Calculations on Mg4Sb2O9 in P-3c1 with r2SCAN yield a theoretical density of 4.98 g cm⁻³, an energy relative to the most stable decomposition products of -13 meV per atom and an E_coh of 4.87 eV/atom. With r2SCAN, we obtain for GdPt3 in Pm-3m a theoretical density of 17.64 g cm⁻³, an energy relative to the most stable decomposition products of -24 meV per atom, an E_coh of 6.27 eV/atom and a N(EF) of 0.69 per eV per atom. Calculations on Na4Cu3FeO8 in P-1 with r2SCAN+U yield a theoretical density of 4.44 g cm⁻³ and an energy relative to the most stable decomposition products of 37 meV per atom. With r2SCAN, we obtain for TiCr3Al2C2 in P3m1 a theoretical density of 4.93 g cm⁻³, an energy relative to the most stable decomposition products of 99 meV per atom, an E_coh of 4.97 eV/atom and a N(EF) of 0.37 per eV per atom. Calculations on Zr5Al3N in P63/mcm with r2SCAN yield a theoretical density of 5.53 g cm⁻³, an energy relative to the most stable decomposition products of 52 meV per atom, an E_coh of 5.69 eV/atom and a N(EF) of 0.62 per eV per atom. Calculations on Cu4FeGe2S7 in C2 with r2SCAN yield a theoretical density of 4.40 g cm⁻³, an energy relative to the most stable decomposition products of 0 meV per atom and an E_coh of 3.93 eV/atom. When Cu4FeGe2S7 (C2) is measured, the density is 4.35 g/cm³ (monoclinic, X-ray density). With r2SCAN, we obtain for Nb2Te2Se in C2/m a theoretical density of 7.30 g cm⁻³, an energy relative to the most stable decomposition products of 30 meV per atom, an E_coh of 4.68 eV/atom and a N(EF) of 0.32 per eV per atom. Calculations on Mg2Ge3O8 in P4332 (no spin) with r2SCAN yield a theoretical density of 4.67 g cm⁻³ and an E_coh of 5.09 eV/atom.